Computed values

At the r2SCAN meta-GGA level, Re diffusion along the Σ3 (111)[1-10] symmetric tilt grain boundary in bcc Mo (remark: this method missed its lab check) shows an activation energy for migration of the Re–vacancy pair on Mo sites along [1-10] of 1.57 eV, an activation energy for migration of the Re–vacancy pair on Mo sites along [11-2] of 2.02 eV, an E_m(Re_i) along [1-10], interstitial or interstitialcy of 1.41 eV and an E_m(Re_i) along [11-2], interstitial or interstitialcy of 1.42 eV.